Formula, Method, Remark, Result
Na3OCl(110) [Pm-3m] grown on GaAs(110) [F-43m], r2SCAN+rVV10, -, work of separation 0.586 J/m²; shortest distance across 1.80 Å; interface dipole -2.01 eV
Pb(111) on HfO2(110) (polar orthorhombic hafnia structure), r2SCAN+rVV10, this method failed a lab check: a work of adhesion's change between two substrates, work of separation 0.720 J/m²; work of adhesion (at most twice the metal's surface energy) 0.719 J/m²; contact angle 57.0 degrees
P6422 TaSi2(10-10) on Pm-3m CoGa(110), r2SCAN+rVV10, -, work of separation 3.14 J/m²; shortest distance across 2.26 Å; contact potential -1.22 eV
"BP(100) [F-43m] grown on Ca4Sb2O(001) [I4/mmm], fit 2", r2SCAN+rVV10, -, work of separation 1.61 J/m²; shortest distance across 2.26 Å; interface dipole 1.63 eV
"Ti3AlC2(0001) [P63/mmc] grown on InSb(111)B [F-43m], fit 2", r2SCAN+rVV10, this method failed a lab check: work of separation, work of separation 3.29 J/m²
Pd(111) [Fm-3m] grown on Cu6Sn5(100) [C2/c], r2SCAN+rVV10, -, work of separation 3.22 J/m²; shortest distance across 2.50 Å; contact potential 0.708 eV
TiGe2(111) [Fddd] grown on NaN3(11-20) [R-3m], r2SCAN+rVV10, this method failed a lab check: work of separation, work of separation 0.316 J/m²
"Fm-3m Ag(110) on R3m KNO3(11-20), fit 2", r2SCAN+rVV10, this method failed a lab check: work of separation, work of separation 0.339 J/m²
Cu2SnTe3(101) [Imm2] grown on BN(0001) [P63/mmc], r2SCAN+rVV10, this method failed a lab check: work of separation, work of separation 0.217 J/m²
HfS2(0001) [P-3m1] grown on CuScO2(10-10) [P63/mmc], r2SCAN+rVV10, -, work of separation 0.344 J/m²; shortest distance across 2.94 Å; interface dipole 0.184 eV
SrTiO3(100) [Pm-3m] grown on MgAs4(101) [P41212], r2SCAN+rVV10, -, work of separation 0.889 J/m²; shortest distance across 2.06 Å; interface dipole -0.678 eV
AuSn4(010) [Ccce] grown on NbN(10-10) [P-6m2], r2SCAN+rVV10, -, work of separation 1.05 J/m²; shortest distance across 2.26 Å; contact potential -1.22 eV
NbN(10-10) [P-6m2] grown on Pd4S(110) [P-421c], r2SCAN+rVV10, -, work of separation 2.20 J/m²; shortest distance across 2.07 Å; contact potential 0.804 eV
"Pm-3m HoMg(111) on Fddd TiSi2(001), fit 3", r2SCAN+rVV10, -, work of separation 2.80 J/m²; shortest distance across 2.62 Å; contact potential -0.707 eV
GeTe(11-20) [R3m] grown on Lu2O3(110) [Ia-3], r2SCAN+rVV10, -, work of separation 0.793 J/m²; shortest distance across 1.87 Å; interface dipole 1.72 eV
two-layer V2AgS4 slab, r2SCAN+rVV10, this method failed a lab check: work of separation, work of separation 0.445 J/m²